{"compound": "the reaction HCHO* → HCO* + H* on Mo(110) precovered with 3.6 PF3 per nm²", "system": "1.12 nm² cell", "method": "harmonic transition-state theory on rev-vdW-DF2", "remark": "this method missed its lab check on clean surfaces' barriers; any barrier to entering the layer is left out", "log10(reaction probability per collision from the gas) at 300 °C, site blocking by the layer ignored": 0.0}
{"compound": "decomposition of adsorbed Zn(C₂H₅)₂ to adsorbed Zn(C₂H₅) and adsorbed C₂H₅ on Ir(111) with 6.8 preadsorbed Cl atoms per nm²", "system": "1.03 nm² cell", "method": "harmonic transition-state theory on optB88-vdW//rev-vdW-DF2", "remark": "the same calculation in rev-vdW-DF2 missed its lab check on clean surfaces' barriers; the saddle is mainly another motion than the bond's breaking; may be too fast, as any rise to the separated fragments isn't counted", "log10(reaction probability per collision from the gas) at 300 °C, site blocking by the layer ignored": 0.0}